crystal, symmetry, functional, remark, alloy formation enthalpy from the Fm-3m parent compounds CdTe and CdS [meV/atom]
ordered CdTe0.25S0.75, "Pm-3m, No. 221", PET-OMat-S (machine-learned potential), doubtful: the cell and its end members may not have kept one structure, 77.21